DFT-HSE06 predicts that Ba3RaPd2O6 (C2) (remark: doubtful: the cell and its end members may not have kept one structure) has an energy of mixing ΔE_mix (reference states: Ra₂PdO₃ and Ba₂PdO₃, both in space group Immm) of 3.140 meV atom⁻¹.